## amorphous InGaZnO4 (cooled at 270 K/ps), O atom (bonded to 2 Ga and 2 Zn; 3.96 Å from the defect) at an O vacancy holding one H (charge -1; as H on metal; the missing O was bonded to 2 In, 1 Ga and 1 Zn; nearest metals In at 1.9 Å, Ga at 1.9 Å, Zn at 2.0 Å, In at 2.7 Å and Ga at 3.6 Å)
HSE06 on r²SCAN geometries results
remark: such values missed their lab check; a learned potential made the glass; it may ionize in a larger cell; metals trap two of the electrons, and in HSE06 such forms are almost never as stable as charge +1
C_Q(¹⁷O): 2.86 MHz

## CH₃CH₂OH* dissociation to CH₃CH₂O* + H* at the (111) surface of rhodium
r²SCAN+rVV10//rev-vdW-DF2 results
remark: the same calculation in rev-vdW-DF2 missed its lab check; the slab's lower magnetic state isn't used
energy barrier for the surface reaction from the adsorbed initial state: 0.84 eV
transition-state level on the energy profile, with the gas-phase reactant as zero: -0.10 eV

## SiH3(NMe2) adsorbed on Si(100)-(2×1), with one NH2 and one H on each dimer, and every NH2 on the same side of the row, 0.85 intact molecules per nm²
r²SCAN+rVV10 results
minimum non-bonding H···H separation, adsorbate to surface: 2.07 angstrom
largest Si-H bond length change, adsorbed minus free molecule: 0.018 angstrom
largest Si-N bond length change, adsorbed minus free molecule: -0.010 angstrom

## gas-phase reaction Cr(C2Me2)(CO)5 → Cr(CO)5 + butyne, C2Me2: 2-butyne, butyne: 2-butyne
ωB97M(2)//PBE0-D3(BJ) results
remark: this method missed its lab check
reaction enthalpy for bond cleavage at 298 K: 119.5 kJ mol⁻¹

## aqueous cleavage of the Zn-O bond of Zn(OH)(H2O)2-OGa(OH)2(H2O) (a cluster model of an oxide of In, Ga, Zn or Sn, such as IGZO or ITO) by HF with H3O⁺, 3 extra explicit H2O, [preassociated etchant] = 1 M, via initial coordination of the entering group to the metal
LC-ωPBE-D3(BJ)/SMD//B3LYP-D4 results
remark: this method missed its lab check; includes the metal's uptake of water; the metal may hold too few waters; forms with a further bridge, which can be much lower, were left out
Gibbs free energy of association of the separated reactants into the reactant complex at 25 °C: -64.5 kJ mol⁻¹
ΔG_TS1 relative to the sum of the isolated reactants (Zn–F bond making, T = 25 °C): -38.5 kJ mol⁻¹
ΔG of the intermediate vs. separated reactants (bond intact, new ligand other than H2O on the metal, 25 °C): -61.4 kJ mol⁻¹
ΔG(isolated reactants → transition state 2) for cleavage of the Zn–O bond at 25 °C: -46.5 kJ mol⁻¹
ΔG(separated reactants → product complex) at 25 °C: -59.5 kJ mol⁻¹

## polar orthorhombic Hf₀.₅Zr₀.₅O₂ (space group 29) with cation-site Cd at 6.25% and compensating O vacancies on 3.12% of the O sublattice, fully relaxed Hf₁₅Zr₁₅Cd₂O₆₂ supercell, one special quasi-random structure
r2SCAN results
remark: not checked against measurements
one third of the trace of the optical dielectric tensor: 4.81

## gaseous RuF2(NH2)⁺, triplet, cation of: amidodifluororuthenium
PBE0-D3(BJ)//ωB97X-D3(BJ) results
remark: the singlet is spin-contaminated, so the true gap is probably about twice this
relative electronic energy of the singlet (triplet = 0): 0.36 eV

## gas-phase ion-pair formation e⁻ + InMe2(OiPr) → InMe(OiPr)⁺ + CH3⁻ + e⁻
PBE0-D3(BJ)//ωB97X-D3(BJ) results
remark: not checked against measurements
thermodynamic threshold (T = 0 K): 8.94 eV

## amorphous indium gallium zinc oxide with an atomic ratio of In:Ga:Zn = 4:1:1, In atom (bonded to 5 O; 3.68 Å from the defect) at an O vacancy holding one H (charge -1; as H on metal; the missing O was bonded to 3 In and 1 Ga; nearest metals In at 2.2 Å, In at 2.2 Å, Ga at 2.6 Å, In at 2.9 Å and In at 3.0 Å)
LAK on r²SCAN geometries results
remark: such values missed their lab check, which had only other elements; a learned potential made the glass; metals trap two of the electrons, and in HSE06 such forms are almost never as stable as charge +1; includes a lasting rearrangement of the glass
¹¹⁵In quadrupolar coupling constant C_Q: 282 MHz

## gaseous Sb(iBu)Cl2
PBE0-D3(BJ) results
molecular dipole moment: 3.45 D
highest occupied molecular orbital (HOMO) energy: -7.37 eV
theoretical frontier orbital energy gap: 5.85 eV
ZPE: 325.3 kJ mol⁻¹
standard molar entropy S°_m(298 K): 436 J/(mol K)
calculated harmonic wavenumber of the strongest IR absorption band: 350 1/cm

## 180° domain boundary on (112̄0) in wurtzite ZnO, armchair inversion domain boundary, -4% biaxial strain perpendicular to the c axis
r²SCAN+rVV10 results
remark: not checked against measurements; small changes of the gap are unreliable
theoretical Eg (of a single domain, on the supercell's k-mesh): 1.1 eV
theoretical Eg (with the walls, on the supercell's k-mesh): 1.2 eV
upward shift of the valence band top from its single-domain position: 0.05 eV
ΔEc relative to a single domain: 0.06 eV

## scission of surface-bound Si(CH₃)(OH) into surface-bound SiCH₃ and OH on Mo(110)
RPBE//rev-vdW-DF2 results
remark: not checked against measurements
reaction energy relative to isolated adsorbed species, without coadsorbate interactions: -0.72 eV